Simulation summary

YGaN2 (Cm) by PBE (remark: doubtful: it includes the strain energy of another functional's geometry) → formation energy per atom -0.87 eV/atom
PtCo (Pm-3m) by PBEsol (remark: doubtful: the cell is unstable against strain in DFT) → elastic constant C11 126.0 GPa, elastic constant C12 295.8 GPa, elastic constant C44 141.1 GPa
MoTi3N2 (Imm2), +0.75% uniaxial deformation along [010] by PET-OMAD-S (machine-learned potential) → V/N 12.1 Å³ per atom
Nb4CN3 (P3m1) by PBE → N(E) within ~0.4 eV of E_F 0.415 states/eV per atom